Crystal  Case  Method  Remark  Result
H-covered Si(001)-(2×1) with rebonded SB step edges, apart from the reacting sites  reaction SiH3CH3(g) → SiH2CH3* + H* (dissociative adsorption) at two neighbouring rebonded atoms at a step's foot (bare Si and bare Si), 4.73 nm² simulation cell  transition-state theory on HSE06-D3(BJ)//r2SCAN+rVV10  r2SCAN+rVV10 missed its lab check on barriers; the saddle may be that of another motion  log10 of the reaction rate per free site in s⁻¹ from the gas at 1 Torr and 400 °C 4.2; log10 of the reaction rate per free site in s⁻¹ from the gas at 1 Torr and 600 °C 3.8; log10 of the reaction rate per free site in s⁻¹ from the gas at 1 Torr and 800 °C 3.5; log10 of the reaction rate per free site in s⁻¹ from the gas at 1 Torr and 1000 °C 3.4; log10 of the rate coefficient in s⁻¹ for crossing the barrier out of the adsorbed state at 400 °C 11.4; log10 of the rate coefficient in s⁻¹ for crossing the barrier out of the adsorbed state at 600 °C 11.6
single-silanol-terminated (101) surface of α-cristobalite SiO2 with a hydroxyl density of 4.9 nm⁻²  etch step (*O)3TiF + HF(g) → (*O)2TiF2···*OH (HF adding across the Ti-O back bond; Ti in place of the reacting Si atom), lateral cell size: 1.63 nm²  transition-state theory on r2SCAN+rVV10  this method missed its lab check on barriers  log10 of the reaction rate per free site in s⁻¹ from the gas phase at 1 Torr and 250 °C 4.5; log10 of the reaction rate per free site in s⁻¹ from the gas phase at 1 Torr and 600 °C 3.8; common logarithm of the rate coefficient in s⁻¹ for crossing the barrier from the adsorbed state at 25 °C 8.5; common logarithm of the rate coefficient in s⁻¹ for crossing the barrier from the adsorbed state at 250 °C 10.4; common logarithm of the rate coefficient in s⁻¹ for crossing the barrier from the adsorbed state at 600 °C 11.4